Calculated properties

Ca2Zn3Ge (Pmc21, #26), (010) slab, slab thickness = 7.7 Å; r2SCAN+SOC; work function 2.64 eV
AuO (C2/c, #15), (001) slab, slab thickness = 7.7 Å; GGA-PBEsol; density of states within about 0.2 eV of the Fermi level 0.890 states/eV per atom
CsRbPdH4 (P-4n2, #118); BLYP; volume 25.1 Å³/atom
MnFe2Ni (I4/mmm); MEAM (force field); volume 11.8 Å³/atom
Ti3In3Al2, (10-10)-cut slab, approximately 13 Å thick, indexed in the ordered unit cell, with Ga on the outermost Al sites; GGA-PBEsol; density of states within about 0.2 eV of the Fermi level 0.749 states/eV per atom
Nb2SSe3 (P-6m2, #187), neutral point defect V_S, 36 atoms per supercell; LDA; density of states within about 0.4 eV of the Fermi level 0.680 states/eV per atom
Sc3Ru4Si (P4/mmm, #123), neutral point defect V_Sc (14-fold site), 32 atoms per supercell; r²SCAN; density of states within about 0.4 eV of the Fermi level 0.773 states/eV per atom
Mg2RhSi (P63/mmc, #194), (11-20) slab, slab thickness = 10.4 Å; HSE; density of states within about 0.2 eV of the Fermi level 0.290 states/eV per atom
PdAu3 (P63/mmc, #194), (0001) slab, slab thickness = 9.4 Å; GGA-PBEsol (remark: doubtful); work function 5.37 eV
Pd3AuSn2Sb6 (R-3), neutral Pd-on-Sn antisite, 24-atom cell, from the pure elements; r²SCAN; defect formation energy 0.41 eV
Sc3BC3, (110)-cut slab, approximately 12 Å thick, indexed in the ordered unit cell, with Zr on the outermost Sc sites; HSEsol+SOC; calculated band gap 0.00 eV
Sc3Hf4Zr4 (Immm, #71), (110) slab, slab thickness = 7.7 Å; r2SCAN+SOC; density of states within about 0.2 eV of the Fermi level 1.567 states/eV per atom
RbIF (I4/mmm, #139); OFR2; calculated smallest direct gap 1.684 eV
LaCoPoO6 (P312, #149); optPBE-vdW (remark: doubtful); hole mass (harmonic mean over directions) 2.880 m_e
ZrSn2PtSe8 (C2, #5), two-dimensional structure, 1L; r2SCAN+rVV10; electron affinity 5.12 eV
YScSb2 (R-3m), Ba substituting for Y, 1 in 7; r²SCAN; density of states within about 0.4 eV of the Fermi level 0.173 states/eV per atom
LiCrBr4 (P2/m, #10), two-dimensional structure, 1L; LDA+U; mean electron mass 1.02 m_e
Hf2S3Se (P21/m, #11), two-dimensional structure, 1L; r2SCAN+D3(BJ); cleavage energy 0.32 J/m2
Zr2C, (001) film, about 9 Å thick, with V for the outermost Zr; HSE; calculated band gap 0.00 eV
Pd5Zn2Si (Pbam, #55), (100) slab, slab thickness = 8.1 Å; HSE12s (remark: doubtful: it includes the strain energy of another functional's geometry); surface energy 1.33 J/m2
ThSi2-type yttrium disilicide (I41/amd, #141); N12; density of states within about 0.4 eV of the Fermi level 0.441 states/eV per atom
Rb2LaBiS4 (P2/m), neutral S vacancy (next to 1 Bi and 2 La), 32-atom cell, from the pure elements; WC (remark: doubtful: it includes the strain energy of another functional's geometry); defect formation energy 3.68 eV
GaB4P5 (R3m, #160), neutral point defect Li_i, supercell size: 30 atoms, reference: pure elements; GGA-PBEsol (remark: doubtful: it relaxed to a cell whose proportions differ from the given one's by over 8%); defect formation energy 0.98 eV
LaRhNiP2 (P4/nmm); GGA-PBEsol; lowest optical phonon at the zone centre (negative if imaginary) 107.2 cm⁻¹
C15 NbCo2, point defect Li_Nb, substituted fraction x = 1/8; GGA-PBEsol; substitution energy 1.07 eV
CdO (Pm-3n), (110) surface, 8.8 Å film; GGA-PBEsol; electron affinity 4.91 eV
Hf3Ge2 (P4/mbm, #127), point defect Co_Hf (4-fold site), substituted fraction x = 1/18; r²SCAN; density of states within about 0.4 eV of the Fermi level 0.535 states/eV per atom; spin polarisation near the Fermi level 0.21 %; net spin moment of the cell 1.859 μB; largest spin moment on one atom 1.957 μB
cubic potassium germanium fluoride, (110) slab, slab thickness = 8.7 Å; r²SCAN; surface energy 0.20 J/m2
SrAuSn2 (Cmcm, #63); GGA-PBEsol (remark: doubtful); density of states within about 0.2 eV of the Fermi level 0.321 states/eV per atom
Pb5CdSe3Te3 (P3m1, #156), point defect Sb_Te (site 3 of 3), substituted fraction x = 1/12; HSE (remark: doubtful: it includes the strain energy of another functional's geometry); substitution energy 1.64 eV
Sr3CaS4 (P4/mmm), P substituting for S (next to 6 Sr), 1 in 16; HSE (remark: doubtful: the run may have ended in a false, metastable or unconverged electronic or spin state); calculated widest gap near the Fermi level 2.235 eV; calculated gap between filled and empty levels 0.000 eV
Cd3ZnSTe2Se (Pm); vdW-DF-cx (remark: doubtful: it includes the strain energy of another functional's geometry); energy of formation -0.41 eV/atom